Q: What does B3LYP-D4/C-PCM give for the first transition state in the aqueous cleavage of the Si-O bond of Si(C2H5)(OH)2-OSiH3 (a cluster model of a low-k film or a silane's monolayer) by HF with H3O⁺ (3 further explicit waters, etchant at 1 mol/L, its parts already together, associative path; at this point: Si-F forms and 3 H transfers)?
A: The length of the Si–O bond to the leaving group is 1.623 Å, the imag. freq. (abs. value) is 260 cm-1, the length of the forming Si–F bond is 2.310 Å and the angle of the bond being formed to the leaving-group bond is 83 degrees.